DFT results

crystal & system & method & remark & result \\
\hline
amorphous InGaZnO$_4$ cooled from the melt at 3 K/ps & Ga atom (bonded to 4 O; 3.38 Å from the defect) at interstitial H (charge -1; as a hydroxyl; nearest metals Ga at 2.4 Å, Zn at 2.5 Å, Zn at 2.9 Å, Zn at 2.9 Å and Ga at 3.1 Å) & r2SCAN meta-GGA & not checked against measurements; a learned potential made the glass; metals trap two of the electrons, and in HSE06 such forms are almost never as stable as charge +1; without the cell's charged background, about 0.2 eV higher per unit of positive charge; with the core hole its sign may differ & initial-state contribution to the Ga 1s binding energy shift from the average over Ga atoms in the defect-free film -0.38 eV; initial-state contribution to the Ga 1s binding energy shift, referenced to the same atom with no defect present -0.05 eV \\
single Ru adatom on W(110) with Sn in a quarter of its top layer & - & transition-state theory on RPBE with r2SCAN+rVV10's prefactor & not checked against measurements; the added element's arrangement is assumed; the prefactor is assumed, and may be tenfold off & exchange rate per path with a surface atom at 25 °C 2.7e-14 s⁻¹; exchange rate per path with a surface atom at 100 °C 4e-09 s⁻¹; exchange rate per path with a surface atom at 250 °C 0.0031 s⁻¹; exchange rate per path with a surface atom at 400 °C 5.6 s⁻¹ \\